Computed values

compound, symmetry, theory, result
Ca₈Al₂Si, Immm, r²SCAN, site moments (Si) -0.04 μB
Sc₂Cr₄Co₃C₃, C2/c, r²SCAN, site moments (Sc) -0.11 μB
Cu₆OF₁₁, P1, r²SCAN, site moments (O) 0.37 μB
Co₁₀B₃Sb, Fm-3m, r²SCAN, site moments (B) -0.09 μB
TlIn₂NpI₆, R3, r²SCAN+rVV10, site moments (Np) 3.85 μB
Ba₂VSe₃F₂, Pnma, r²SCAN, site moments (V) 1.08 μB
BaSr15, P4/mmm, r²SCAN, site moments (Ba) 0.04 μB
K₂AmCl₆, P2₁/c, r²SCAN+rVV10, site moments (Am) 5.08 μB
double perovskite Ba₂YIrO₆, -, r²SCAN, site moments (Ir) 0.85 μB; site moments (O) 0.12 μB
MnAlO₄, I4₁md, r²SCAN+U, site moments (Mn) 2.52 μB
ScNb₂Pd₉, P4/mmm, r²SCAN, site moments (Nb) 0.39 μB
chalconatronite (Na₂Cu(CO₃)₂·3H₂O), -, r²SCAN+U+rVV10, site moments (Cu) 0.69 μB
Eu₂Mg(BO₃)₂, C2/m, r²SCAN, site moments (Eu) 6.78 μB
Cs₃NaCr₂Br₉, P-3m1, r²SCAN+U+rVV10, site moments (Cr) 3.28 μB
V₂Mn₂Co₂GeSi, P-4m2, r²SCAN, site moments (Mn) -0.82 μB; site moments (Co) 1.14 μB
CsCu2NiBr8, C2/m, r²SCAN+U+rVV10, site moments (Cu) 0.53 μB; site moments (Ni) -1.53 μB